DFT results

r2SCAN+rVV10 predicts that Cd2 Hf1 O4 in No. 12 (+0.75% biaxial strain in the (001) plane) has a mean atomic volume of 13 Å³/atom.
AM05 gives Ca1 Pd3 Si6 Sr2 in No. 12 (remark: doubtful: it includes the strain energy of another functional's geometry) a ΔEf of -0.6 eV per atom.
DFT-r2SCAN predicts that Cu2 In3 La1 in No. 191 has a ΔEf of -0.3 eV per atom.
TM predicts that Au1 V1 in No. 129 has an electronic density of states near the Fermi level (within about 0.2 eV) of 0.750 states/eV per atom, a DOS spin polarization near EF of 17.98 % and a largest local magnetic moment (spin contribution) of 0.688 Bohr magnetons.
GFN1-xTB (tight binding) gives In5P4Sb in R3m (remark: without LO-TO splitting) a highest Γ-point phonon frequency of 344 1/cm.
MACE-MPA-0 (machine-learned potential) gives Bi1 Cs1 S2 in No. 160 (remark: without LO-TO splitting) a highest Γ-point phonon frequency of 232 1/cm.
BEEF-vdW predicts that Ba1 Li2 O4 Ti1 in No. 121 has a ΔEf of -2.8 eV per atom.
DFT-PBEsol gives Ga1 O3 Sc1 in No. 54 a mean atomic volume of 12 Å³/atom.